Computed values

| Formula | System | Functional | Remark | IP (average of both sides) [eV] | Mean of the top- and bottom-surface EAs [eV] | Calculated E$_{gap}$ (counting any surface states) [eV] |
|---|---|---|---|---|---|---|
| m-HfO$_2$ (111) slab in vacuum (P21/c, 5 cation layers) | with 4 × (O added as a peroxide) on each face per 49 Å² cell | one-shot HSE06 on r2SCAN+rVV10 orbitals and geometries | not checked against measurements; the k-mesh can miss a band edge | 8.09 | 3.44 | 4.66 |
| a free-standing (101) film of 5 cation layers cut from tetragonal (P42/nmc) Hf0.5Zr0.5O2 | indexed on a 3.6 × 3.6 × 5.2 Å cell, Hf and Zr in alternate planes, with 1 × (O added as a peroxide) on each face per 45 Å² cell | one-shot HSE06 on r2SCAN+rVV10 orbitals and geometries | not checked against measurements; the k-mesh can miss a band edge | 7.71 | 2.88 | 4.83 |
| free-standing (101) slab of tetragonal (P42/nmc) ZrO$_2$ with 4 cation layers | indexed on a 3.6 × 3.6 × 5.2 Å cell, bare | r2SCAN+rVV10 | not checked against measurements; the k-mesh can miss a band edge | 7.15 | 2.92 | 4.23 |